Simulation summary

compound; symmetry; theory; remark; highest optical phonon frequency at Γ [1/cm]
α-Zr; P63/mmc, #194; PBEsol; without LO-TO splitting; 162